DFT results

BaLa2Ga2As4 [P-1] by r2SCAN meta-GGA → atomic volume 27.9 Å3/atom
Mo₂CrNiMgLi₃O₈ [C222] by r2SCAN+U → mass per unit volume 5.21 g/cm3
Nb₄Ta₁₇Ti₂MnS₁₆ [Pm] by DFT-LDA → bulk modulus 140 GPa
ZnCrF4 [P3] by r2SCAN+U → calculated band-gap energy 0.00 eV
GaAgAu₂ [P1] by r2SCAN meta-GGA → atomic volume 17.7 Å3/atom
Al₃MnMg₂ [Pmna] by r2SCAN meta-GGA → enthalpy of formation -0.11 eV/atom
Sb2F7 [P21/m] by HSE06 hybrid DFT → calculated band-gap energy 5.35 eV
NiCrY₂Si₄(101) surface [Pmmn] by r2SCAN meta-GGA → E_vac − E_F 3.28 eV
Al₂MgSe₄ [P4̄2m] by r2SCAN+rVV10 → bulk modulus 46 GPa
PtFe₂ [I4/mmm] by r2SCAN meta-GGA → mass per unit volume 12.83 g/cm3, energy relative to competing phases 51 meV atom⁻¹, cohesive energy E_c 5.20 eV/atom, total DOS at the Fermi energy 0.86 per eV per atom
GeS4 [I41/amd] by r2SCAN+rVV10 → atomic volume 26.6 Å3/atom
SrHf7O15 [P-1] by r2SCAN meta-GGA → atomic volume 12.0 Å3/atom